DFT results

Task: estimate the PET-OMAD-S (machine-learned potential) result for LaPt3Al2 [P6/mmm] (+6.75% shear strain between [0001] and [11-20]) (remark: without LO-TO splitting).
Answer: highest optical phonon frequency at Γ 386 1/cm